Computed values

| crystal | system | theory | remark | result |
|---|---|---|---|---|
| the gas-phase oxidative addition Ru(cymene) + SiH4 → RuH(cymene)(SiH3) | cymene: p-cymene | ωB97M-V//ωB97X-D3(BJ) (ωB97X-V for some structures) | this method missed its lab check on transition metals' reaction enthalpies | Δ<sub>r</sub>H(298 K) -229.0 kJ/mol; free enthalpy of reaction Δ<sub>r</sub>G at 100 °C and 1 bar -166.5 kJ/mol; free enthalpy of reaction Δ<sub>r</sub>G at 200 °C and 1 bar -149.4 kJ/mol; free enthalpy of reaction Δ<sub>r</sub>G at 300 °C and 1 bar -132.5 kJ/mol; free enthalpy of reaction Δ<sub>r</sub>G at 400 °C and 1 bar -115.8 kJ/mol |
| gas-phase reaction Ge(dmap)2 + H2O → Ge(OH)(dmap) + Hdmap | dmap: 1-dimethylamino-2-propoxo | ωB97M-V//PBE0-D3(BJ) | not checked against measurements | ΔH<sub>rxn</sub> at 298 K 26.8 kJ/mol; ΔG (298 K, 1 bar) 11 kJ/mol; ΔG (500 K, 1 bar) -1 kJ/mol; ΔG (700 K, 1 bar) -13 kJ/mol |
| the gas-phase reaction V(NtBu)(OiPr)3 → V(NtBu)H(OiPr)2 + Me2CO | - | ωB97M-V//PBE0-D3(BJ) | not checked against measurements | ΔH<sub>rxn</sub> at 298 K 161.3 kJ/mol; ΔG (298 K, 1 bar) 101 kJ/mol; ΔG (500 K, 1 bar) 58 kJ/mol; ΔG (700 K, 1 bar) 16 kJ/mol |
| the gas-phase reaction BH2Br → BHBr + H | - | PBE0-D3(BJ) | not checked against measurements | Δ<sub>r</sub>H(298 K) 418.6 kJ/mol; entropy change of the reaction at 298 K and 1 bar 120 J/(mol K) |
| gas-phase reaction Al(C2H5)2Cp → AlCp + CH3CH2CH2CH3 | - | RPBE//PBE0-D3(BJ) | not checked against measurements | Δ<sub>r</sub>H(298 K) -16.5 kJ/mol |
| gas-phase reaction TeH(vinyl) → Te + C2H4 | - | CCSD(T)//PBE0-D3(BJ) | not checked against measurements; spin-orbit coupling is treated only roughly | ΔH<sub>rxn</sub> at 298 K 69.3 kJ/mol |
| the gas-phase reaction CH3N(CH3)CH2CHNCH3 → HN(CH3)2 + CH2CHNCH2 | - | r2SCAN+rVV10//PBE0-D3(BJ) | not checked against measurements | Δ<sub>r</sub>H(298 K) 84.9 kJ/mol |
| gas-phase reaction MoOCl4 + Si(NH2)(OSiH3)3 → MoO(NHSi(OSiH3)3)Cl3 + HCl | second reactant: a molecular model of an amino group on oxide; surface modeled: silicon oxynitride | PBE0-D3(BJ)//ωB97X-D3(BJ) | not checked against measurements; the new group bends back onto the metal, which a surface may not allow | Δ<sub>r</sub>H(298 K) -18.2 kJ/mol |